Simulation summary

(0001) surface of α-quartz SiO2 with 9.7 F per nm², etch step (*O)SiF3 + Cl2(g) → *OCl + SiClF3(g) (Cl2 breaking the last Si-O back bond; once the site has reacted with 1 HF), 1.44 nm² cell by r2SCAN+rVV10 => length of the new O-Cl bond in the product 1.69 Å